Relaxed structures from a DFT study of the aqueous cleavage of the Si-C bond of Si(OH)F2-CH3 (a cluster model of a low-k organosilicate) by water (helped by NH3); 3 further explicit waters

They can include metastable forms and fragments. Learned potentials proposed many of the starting structures.

The reactants' complex (1 C, 2 F, 15 H, 1 N, 5 O and 1 Si atoms, singlet), relaxed in B3LYP-D4 in a continuum of water:
25
pbc="F F F"
O -0.58 0.79 0.142
Si -1.52 1.654 1.071
F -2.926 1.996 0.315
F -0.906 3.151 1.283
C -1.927 0.969 2.731
O -1.229 -0.197 -2.25
N 0.509 -1.578 0.785
O 1.814 1.543 -0.752
O 0.793 -2.076 -2.712
O 2.721 -1.007 -0.924
H 0.068 -1.428 -2.554
H -1.005 0.815 3.314
H -2.431 -0.006 2.626
H -2.588 1.644 3.295
H -1.04 0.189 -1.348
H -2.1 -0.612 -2.169
H 3.684 -1.086 -0.862
H 0.663 -1.691 1.792
H -0.058 -2.36 0.443
H 1.685 1.975 -1.61
H 0.894 1.322 -0.429
H 1.529 -1.754 -2.153
H 1.42 -1.564 0.285
H 0.017 -0.652 0.585
H 2.514 -0.035 -0.905

The products' complex (1 C, 2 F, 15 H, 1 N, 5 O and 1 Si atoms, singlet), relaxed in B3LYP-D4 in a continuum of water:
25
pbc="F F F"
O -0.663 1.344 0.379
Si -1.903 0.826 -0.431
F -3.252 0.702 0.457
F -2.366 1.906 -1.555
C -1.694 -1.603 2.592
O -1.786 -0.618 -1.168
N 1.256 -0.371 1.098
O 0.582 -1.401 -2.127
O 1.247 2.701 -0.878
O 2.523 0.372 -1.368
H 0.447 0.3 0.877
H -1.164 -2.27 3.288
H -2.779 -1.694 2.748
H -1.384 -0.564 2.771
H -1.449 -1.882 1.557
H -0.898 -0.896 -1.528
H 1.31 -0.758 -1.942
H 1.666 -0.155 2.011
H 1.966 -0.258 0.353
H 0.552 -1.485 -3.092
H 0.918 -1.338 1.104
H 0.856 3.147 -1.643
H 0.48 2.249 -0.416
H 2.145 1.289 -1.294
H 3.389 0.459 -1.793

An intermediate (1 C, 2 F, 15 H, 1 N, 5 O and 1 Si atoms, singlet), relaxed in B3LYP-D4 in a continuum of water:
25
pbc="F F F"
O -1.758 0.463 -0.724
Si -1.617 -0.037 0.891
F -0.102 0.834 0.932
F -3.069 -1.005 0.708
C -2.379 0.964 2.276
O 2.703 1.768 -1.63
N 0.583 -0.078 -2.202
O 2.556 0.355 0.725
O -0.733 -1.448 1.224
O 1.455 -2.028 -0.302
H -2.552 0.113 -1.154
H -3.285 1.477 1.912
H -2.7 0.295 3.092
H -1.699 1.719 2.694
H 2.749 1.336 -0.74
H 2.44 2.683 -1.452
H 0.419 -0.303 -3.188
H 0.946 -0.912 -1.697
H -0.313 0.207 -1.744
H 2.47 -0.558 0.383
H 1.621 0.59 0.91
H -1.302 -2.23 1.275
H 1.288 0.686 -2.12
H 1.615 -2.982 -0.353
H 0.665 -1.91 0.285
